DFT results

## α-cristobalite SiO2(101) with a single-silanol density of 4.9 nm⁻², band of the Si-O stretch of OH bonded to Hf and Si (mixed with the torsion of OH bonded to Si; 2 modes per cell) at the reacting site before the step Hf-O-H* + Zr(NMe2)4 → Hf-O-Zr(NMe2)3* + HNMe2 (earlier: HfCl4 binds at O-H and loses Cl as HCl, then H2O replaces the grafted group's Cl with OH, releasing HCl (three times)), cell area 1.6 nm²
rev-vdW-DF2 results
remark: such values missed their lab check in r2SCAN+rVV10
harmonic band position averaged over modes with intensities as weights: 821 cm-1

## (10-10) face of beta-Si3N4 carrying 4.5 NH2 sites and 4.5 NH sites per nm², band of the N-H stretch of NH bonded to two Si (2 modes per cell) at the reacting site before the step N-H* + Hf(NMe2)4 → N-Hf(NMe2)3* + HNMe2, cell area 1.3 nm²
rev-vdW-DF2 results
remark: such values missed their lab check in r2SCAN+rVV10
harmonic band position averaged over modes with intensities as weights: 3412 cm-1

## clean 2×1-reconstructed Si(001) surface, gain peak (mostly the Ge-H stretch of GeH bonded to three Si) in the infrared difference spectrum (after less before, reacting groups only, field normal to the surface, 20 cm-1 line width) of the step H2O(g) → OH* + H* (at the two atoms of one dimer (bare Si and bare Ge)), cell area 2.4 nm²
r²SCAN+rVV10 results
remark: the product may have lower forms
vibrational frequency in the harmonic approximation: 2079 cm-1

## wurtzite beryllium monoxide [P63mc], fluorine incorporated on the oxygen sublattice complexed with the hydrogen interstitial, charge 0, Cs symmetry, local vibrational mode: the 3rd highest of 3, a bend or wag of H across its bonds to Be and Be
RPBE at r²SCAN's lattice results
vibrational frequency in the harmonic approximation: 1271 cm-1

## clean (110) surface of molybdenum, band of the symmetric Mo-Si stretch of SiH bonded to four Mo (one mode per cell) at the reacting site before the step SiH2* → SiH* + H* (earlier: SiH4 dissociates at its bond to H, then the fragment gives H to the face), cell area 1.1 nm²
GGA-PBEsol results
remark: such values missed their lab check in r2SCAN+rVV10
vibrational frequency in the harmonic approximation: 377 cm-1

## germanium, substitutional aluminum complexed with the lithium interstitial, at the measured lattice, charge 0, C3v symmetry, local vibrational mode: the 3rd highest of 4, 2-fold degenerate
RPBE results
harmonic mode frequency ω (64-site supercell, Brillouin zone sampled at one point): 345 cm-1

## Ir(111), with a quarter layer of O in fcc hollows (2×2), band of the bend of CH bonded to two C and Ru (the 5th highest in wavenumber of 6 such; 2 modes per cell) at the reacting site after the step RuCp2 → Ru(C5H5)* + C5H5*, 1.0 nm² cell
rev-vdW-DF2 results
remark: such values missed their lab check in r2SCAN+rVV10; the product may have lower forms
harmonic band position averaged over modes with intensities as weights: 880 cm-1

## 4H-carborundum, chlorine incorporated on the carbon sublattice complexed with a silicon antisite on the carbon site, 4H polytype, charge +2, Cs symmetry, local vibrational mode: the highest of 2, in a phonon gap
HSE06 at r²SCAN's lattice results
remark: its lab check passed, but had no case like this
vibrational frequency in the harmonic approximation: 698 cm-1

## hydroxyl-covered monoclinic ZrO2(001) with 7.5 bridged OH groups per nm², band of the rock of CH3 bonded to Si (the highest in wavenumber of 3 such; 3 modes per cell) at the reacting site after the step O-H* + SiMe3(NMe2) → O-SiMe3* + HNMe2, cell area 1.1 nm²
rev-vdW-DF2 results
remark: such values missed their lab check in r2SCAN+rVV10; the product may have lower forms
harmonic band position averaged over modes with intensities as weights: 833 cm-1

## clean (0001) surface of ruthenium, band of the antisymmetric C-H stretch of CH3 bonded to three Ru (one mode per cell) at the reacting site after the step AlMe2(OiPr) → AlMe(OiPr)* + Me*, cell area 1.0 nm²
r²SCAN+rVV10 results
remark: such values missed their lab check in r2SCAN+rVV10; the product may have lower forms
vibrational frequency in the harmonic approximation: 2871 cm-1
anharmonic wavenumber estimated from a Morse potential: 2729 cm-1
harmonic frequency with H replaced by D: 2120 cm-1

## hydroxylated α-Al2O3(1-102) (4.1 terminal OH/nm², 4.1 bridging OH/nm²), loss peak (mostly the O-H stretch of OH bonded to Al) in the infrared difference spectrum (after less before, reacting groups only, field normal to the surface, 20 cm-1 line width) of the step O-H* + HfCl4 → O-HfCl3* + HCl, cell area 1.2 nm²
r²SCAN+rVV10 results
remark: such values missed their lab check in r2SCAN+rVV10; the product may have lower forms
vibrational frequency in the harmonic approximation: 3855 cm-1

## hydroxyl-terminated monoclinic HfO2(-111) with 2.3 terminal and 2.3 bridged OH per nm², band of the O-H stretch of hydrogen-bonded OH bonded to two Hf (one mode per cell) at the reacting site before the step O-H* + Ru(EtCp)(dmpd) → O-Ru(EtCp)* + Hdmpd (dmpd = 2,4-dimethylpentadienyl), cell area 1.3 nm²
rev-vdW-DF2 results
remark: such values missed their lab check in r2SCAN+rVV10
vibrational frequency in the harmonic approximation: 2950 cm-1

## GaN(10-10) with NH2 and H coadsorbed one per site on all first-layer Ga and N atoms respectively, band of the Hf-N stretch of NH bonded to Ga and Hf (mixed with the Ga-N stretch of NH bonded to Ga and Hf; one mode per cell) at the reacting site after the step N-H* + HfCl4 → N-HfCl3* + HCl, cell area 1.0 nm²
r²SCAN+rVV10 results
remark: the product may have lower forms
vibrational frequency in the harmonic approximation: 787 cm-1

## a-InGaZnO4 (6.9 OH/nm²), band of the bend of OH bonded to two Zn (one mode per cell) at the reacting site after the step O-H* + O-SiH3* → (O)2SiH2* + H2 (earlier: SiH3(NiPr2) binds at O-H and loses NiPr2 as HNiPr2), cell area 1.2 nm²
r²SCAN+rVV10 results
remark: such values missed their lab check in r2SCAN+rVV10; one small patch, and a learned potential made the glass; the product may have lower forms
vibrational frequency in the harmonic approximation: 772 cm-1